## hexagonal RhCo in No. 187, (11-20) surface plane, slab thickness = 7.8 Å
PET-OMat-S (machine-learned potential) results
specific surface energy: 2.36 J m-2